quartz (SiO2) in P3_221, F–As complex (F_O–As_Si), energetically preferred configuration in each charge state
functional: DFT-HSE06
remark: it may have changed its form; not checked against measurements
change in defect formation energy at +2% biaxial strain in the (001) plane for charge state -2, with the Fermi level at the VBM: -226 meV